Calculated properties

Zn₂PbO₃ (Immm, No. 71) was studied in vdW-DF-cx, where its shear modulus (VRH average) equals 55.67 GPa, its Hill-averaged Young's modulus equals 147.1 GPa, its Poisson's ratio from the Hill-averaged bulk and shear moduli equals 0.321, its longitudinal sound velocity vl (polycrystalline) equals 5.002 km/s and its aggregate shear-wave velocity VS equals 2.569 km/s.
Nb₃Al₄C₆ (R3̄m, No. 166) was studied in BLYP, where its electronic DOS in a window of about ±0.4 eV centered on the Fermi energy equals 0.262 states/eV per atom.
Within mBJ, In₃PAsSb (Pm, No. 6) (under biaxial strain of +1% in the (001) plane) is found to have a computed energy gap of 0.2 eV.
Ag₅Ni₃ (Cmmm, No. 65) (ISPIN = 1) was studied in GGA-PBEsol, where its computed energy gap equals 0.0 eV.
Ga₃In₃Sb₂As₄ (P3m1, No. 156) was studied in GGA-PBEsol, where its ΔHf equals -0.1 eV per atom.
AuNiAg₂ (P4/mmm, No. 123) (4.5 GPa) was studied in HSE, where its volume per atom equals 15 Å3/atom.
Within HSE06+D3, face-centered cubic argon (1.5 GPa) is found to have an average electron effective mass of 0.53 mₑ. Experimentally, Ar (solid, Fm-3m) at ambient pressure has an electron mass of 0.5 m_e (from Wannier series of Xe impurity, impurity exciton spectra).
Within LDA, Sc₆Mg₂O (Fm3̄m, No. 225) (3 GPa) is found to have a volume per atom of 19 Å3/atom.
PTeF3 (Pmn21) (at 8 GPa) was studied in r2SCAN+D3(BJ), where its average electron effective mass equals 0.77 mₑ.
Hf₂Y₄As₅P (Cm, No. 8) was studied in r²SCAN, where its electronic DOS in a window of about ±0.4 eV centered on the Fermi energy equals 0.265 states/eV per atom.
Within PBEsol+SOC, OsSc₂LiO₆ (P2₁/c, No. 14) is found to have a maximum spin magnetic moment on a single atom of 1.761 Bohr magnetons and a maximum on-site orbital magnetic moment (absolute value) of 0.113 Bohr magnetons.
Within AM05, VSc₂AsO₈ (I4̄, No. 82) is found to have a volume per atom of 10 Å3/atom.
Within GGA-PBEsol, CdPdCs₂Br₆ (I4/mmm, No. 139) is found to have a median energy of optical transitions of 1.601 eV, a shear modulus (VRH average) of 8.83 GPa, a Hill-averaged Young's modulus of 22.81 GPa, a C11 of 34.27 GPa and a C12 of 18.87 GPa.
Mg2AuInS4 (I-42m) (+1% biaxial strain in the (001) plane) was studied in r²SCAN, where its average electron effective mass equals 0.20 mₑ.
BAl₃P₃As (P3m1, No. 156) was studied in PBEsol+D3(BJ), where its ΔHf equals -0.2 eV per atom.
Within PBEsol+SOC, Hg₃Ru₂Y (P6/mmm, No. 191) (lattice fixed to that of YRu₂Zn₃) is found to have a magnetic moment per atom of 0.1 μB per atom.